Within rev-vdW-DF2, acetic acid adsorbed on TiN(111), with a full layer of O in the places of the next N (coverage 1.08 per nm², intact) (remark: an idealized termination; at best metastable, as a reacted form is lower in r2SCAN+rVV10; a bond of the surface opens) is found to have a shortest bond length between an O atom of the adsorbate and an Ti atom of the surface of 2.00 Å.